r2SCAN+rVV10 run on Ag(111) on C-ended W2C(110) (ζ-Fe2N structure) finished: ideal work of separation = 2.03 J m⁻², W_ad (capped at 2γ_metal) = 2.03 J m⁻², θ_c = 50 °, metal–substrate distance = 2.11 Å
r2SCAN with HSE06 band edges run on crystalline VWN2 on amorphous HfSiO4 with 7 O/nm² between them (remark: a learned potential made the glass; doubtful) finished: E_F − E_v at the interface = 2.762 eV
r²SCAN run on NbNi3 on top of 6H-SiC(0001) finished: γ_int = 1.59 J m⁻²
HSE06+SOC run on Ge/SiGe (Ge content 84.375%) heterojunction, strained to Ge0.90625Sn0.09375 (001) finished: conduction-band offset (Si0.15625Ge0.84375 minus Ge) = 0.026 eV, valence-band offset (Ge minus Si0.15625Ge0.84375) = 0.083 eV, theoretical E_g(Ge) = 0.506 eV, theoretical E_g(Si0.15625Ge0.84375) = 0.615 eV
r2SCAN+rVV10 run on SrIn2P2(0001) (P6_3/mmc) covered by WS2(0001) (P6_3/mmc) finished: ideal work of separation = 0.48 J m⁻², minimum interfacial distance = 2.82 Å, interfacial dipole shift = 0.39 eV
r²SCAN run on VNi2Ga on top of Si(111) finished: γ_int = -0.73 J m⁻²
r2SCAN+rVV10 run on P-6m2 WC(11-20) on Fdd2 Ag2O3(010) (remark: this method failed a lab check: work of separation) finished: ideal work of separation = 7.17 J m⁻²
r2SCAN+rVV10 with HSE06 band edges run on BeS(110) (F-43m)/TiO2(100) (P4_2/mnm) junction finished: valence-band offset (BeS minus TiO2) = 1.59 eV, conduction-band offset (BeS minus TiO2) = 2.29 eV